Simulation summary

At the r²SCAN+rVV10 with HSE06 band edges level, P-site O in orthorhombic AsMgPSn (space group I2₁2₁2₁) (in the growth that favours it most) shows a formation energy with Fermi level at valence band top (charge +1) of 2.17 eV, a formation energy with Fermi level at valence band top (charge 0) of 2.78 eV and a formation energy with Fermi level at valence band top (charge -1) of 3.72 eV. According to r²SCAN with HSE06 band edges, the Rb vacancy in monoclinic Ag₄Rb₂S₃ (space group C2/m) (site 4i at 0.17 0 0.34, in the growth that favours it most) has a formation energy with Fermi level at valence band top (charge 0) of 0.94 eV and a formation energy with Fermi level at valence band top (charge -1) of 0.97 eV.